First-principles data

- L12 Pd₃Mn, neutral V_Mn, simulation box of 32 atoms: r²SCAN near-Fermi-level density of states (DOS, window half-width ≈ 0.4 eV) 0.753 states/eV per atom, degree of spin polarisation around EF -26.64 %, total spin magnetic moment of the cell 36.99 μB, max. atomic spin moment ms 4.308 μB
- TiNb14Al in P4/mmm, neutral Nb vacancy (site 2 of 5), 32-atom cell: HSE06 near-Fermi-level density of states (DOS, window half-width ≈ 0.4 eV) 0.847 states/eV per atom